r2SCAN+rVV10, Reuss's bound at 300 K run on rock-salt SnAs finished: bulk modulus in the Reuss approximation at room temperature from the r2SCAN meta-GGA = 70 GPa